Ca2ZnPAs [Cmc21] was studied in PBEsol, where its transverse wave speed c_T in a polycrystalline solid equals 3.069 km s⁻¹ and its θ_D from the mean sound velocity equals 360.5 K.